Simulation summary

oxygen vacancy (V_O) close to the interface between amorphous SiO2 and amorphous InGaZnO4, 1.2 Å into the amorphous InGaZnO4 from interface 2, total charge +2, reaction: H in the O vacancy + H on a nearby anion → the vacancy + H2 | HISS + transition-state theory with a kT/h prefactor (remark: one path at one site in one model; the bonds that change differ from those named; an end point may not be fully relaxed; may include a change elsewhere in the stack; more than one step, with one saddle converged; the reactants have a lower arrangement; not checked against measurements) | log₁₀ of the forward reaction rate (s⁻¹) including zero-point energy at 125 °C 2.3 | log₁₀ of the forward reaction rate (s⁻¹) including zero-point energy at 400 °C 6.9